Simulation summary

1. amorphous indium gallium zinc oxide with an atomic ratio of In:Ga:Zn = 3:2:1, In atom (bonded to 6 O; 2.62 Å from the defect) at interstitial H (charge -1; as H on metal; nearest metals In at 1.8 Å, Ga at 1.9 Å, Ga at 2.3 Å, In at 2.6 Å and Ga at 3.7 Å): r2SCAN meta-GGA (remark: not checked against measurements; a learned potential made the glass; usually not the lowest form at this charge; includes a lasting rearrangement of the glass; without the cell's charged background, about 0.2 eV higher per unit of positive charge; with the core hole its sign may differ) In 1s binding energy shift without final-state effects, relative to the In average in the defect-free film 0.14 eV, initial-state chemical shift of the In 1s XPS binding energy from the same atom's defect-free value 0.06 eV
2. amorphous In-Ga oxide (In:Ga = 2:1), In atom (bonded to 5 O; to 6 O without the defect; 2.47 Å from the defect) at an O vacancy (charge +2; the missing O was bonded to 4 In; nearest metals In at 2.3 Å, In at 2.3 Å, In at 2.5 Å, In at 2.7 Å and Ga at 3.8 Å): r2SCAN meta-GGA (remark: not checked against measurements; a learned potential made the glass; without the cell's charged background, about 0.2 eV higher per unit of positive charge; with the core hole its sign may differ) In 1s binding energy shift without final-state effects, relative to the In average in the defect-free film -0.13 eV, initial-state chemical shift of the In 1s XPS binding energy from the same atom's defect-free value -0.19 eV